Q: What does r2SCAN give for rhombohedral MnFeCo3 (R3m)?
A: The mean atomic volume is 11.6 Å3/atom.

Task: estimate the r2SCAN result for orthorhombic Rb2Pt3Se4 (Fmmm).
Answer: mean atomic volume 27.9 Å3/atom

Task: estimate the r2SCAN result for tetragonal Ta9Re2Ni2C7 (I4/mmm).
Answer: mean atomic volume 12.1 Å3/atom

Task: estimate the r2SCAN+rVV10 result for RbPd2I4 (Pmmm).
Answer: mean atomic volume 40.5 Å3/atom